DFT results

Calculations on the reaction CoCp(CO)2* → CoCp(CO)* + CO* on Si-terminated CoSi2(111) with rev-vdW-DF2 yield a Co-C bond length in the transition state (breaking bond) of 2.07 angstrom, a magnitude of the imaginary vibrational wavenumber at the saddle point, slab kept rigid of 94 cm⁻¹, a Bader charge on the adsorbate in the transition state (net) of -1.10 e and a ZPVE correction to the forward barrier height of -0.09 eV.